Q: What does DFT (PBE) give for the (0001) hcp gold surface (9.6 Å thick) (remark: doubtful)?
A: The electronic DOS in a window of about ±0.2 eV centered on the Fermi energy is 0.301 states/eV per atom.

Task: estimate the PBE+D3(BJ) result for the (11-20) rhombohedral ordered Ga0.5Al0.5Sb surface [R3m] (8.8 Å thick) (remark: doubtful: it includes the strain energy of another functional's geometry).
Answer: specific surface energy 0.68 J/m²